Computed values

We ran PBEsol on the (001) surface of Mg3Ru2 (space group P4132) (7.0 Å film) and found that its DOS within ~0.2 eV of E_F is 0.530 states/eV per atom. We ran PBE on Li3In (space group Fm-3m) and found that its DOS within ~0.2 eV of E_F is 0.405 states/eV per atom and its mean Fermi speed is 8.374 10⁵ m/s. When FeSb2 (space group Pnnm) is calculated with PBEsol (remark: doubtful), the DOS within ~0.2 eV of E_F is 0.490 states/eV per atom. When fcc Sn (111) (13.9 Å film) is calculated with r²SCAN, the DOS within ~0.2 eV of E_F is 0.483 states/eV per atom. We ran PBEsol on tetragonal TiNbCN (110) (space group P4/mmm) (8.8 Å film) and found that its DOS within ~0.2 eV of E_F is 0.409 states/eV per atom. When monoclinic ordered W0.5Mo0.5Si2 (100) (space group C2/m) (3.9 Å film) is calculated with PBEsol, the DOS within ~0.2 eV of E_F is 1.145 states/eV per atom. We ran PBEsol on tetragonal Zn2C (space group P42/mnm) and found that its DOS within ~0.2 eV of E_F is 0.100 states/eV per atom. We ran PBE on rhombohedral VWCN (space group R3m) and found that its DOS within ~0.2 eV of E_F is 0.442 states/eV per atom and its mean Fermi speed is 4.583 10⁵ m/s.